DFT results

Calculations on Co substituting for Rh (site 2 of 2) in RhSi2 in C2/m (1 in 12) with r²SCAN yield a DOS within ~0.4 eV of E_F of 0.250 states/eV per atom. Calculations on a neutral Sb vacancy in Rh4Sn3Sb in Pm (32-atom cell) with HSE06 yield a DOS within ~0.4 eV of E_F of 0.346 states/eV per atom. With r²SCAN, we obtain for a neutral Fe-on-Co antisite in Hf2FeIr2CoGa2 in P-4m2 (32-atom cell) (remark: doubtful) a DOS within ~0.4 eV of E_F of 0.274 states/eV per atom, a spin polarization near E_F of 8.64 %, a cell spin magnetic moment of 3.105 μB and a maximum local spin moment of 1.380 μB. With HSE06, we obtain for HfN6Zr5 in P-6m2 a DOS within ~0.4 eV of E_F of 0.196 states/eV per atom. Calculations on a neutral vacant phosphorus site (site 2 of 3) in AgCu3P4Sr2 in P-4m2 (supercell size: 30 atoms) with rev-vdW-DF2 yield a DOS within ~0.4 eV of E_F of 0.342 states/eV per atom. With BEEF-vdW, we obtain for Ag4Al2Ga in Pm a DOS within ~0.4 eV of E_F of 0.289 states/eV per atom. With TM, we obtain for Sc8GeAs5 in I-4 a DOS within ~0.4 eV of E_F of 0.859 states/eV per atom. Calculations on Ta3Nb2VC6 in P3m1 with PBEsol yield a DOS within ~0.4 eV of E_F of 0.365 states/eV per atom. With optPBE-vdW, we obtain for Au substituting for Ag in Sr2YAg2 in P4/mbm (1 in 12) a DOS within ~0.4 eV of E_F of 0.921 states/eV per atom. With PBEsol, we obtain for a neutral Si-on-Pt antisite in CoPtSi in F-43m (24-atom cell) a DOS within ~0.4 eV of E_F of 0.459 states/eV per atom. With SCAN+rVV10, we obtain for a neutral vacant hafnium site in Ba3Hf2O9Sc in P-3m1 (supercell size: 30 atoms) a DOS within ~0.4 eV of E_F of 0.951 states/eV per atom. Calculations on LaPtAs in P63/mmc with SOGGA yield a DOS within ~0.4 eV of E_F of 0.365 states/eV per atom.